Computed values

Ca₂O₄V(010) surface (space group Pbam), thickness t = 13.7 Å by HSE06 hybrid DFT => largest single-site spin moment (m_max) 0.851 μB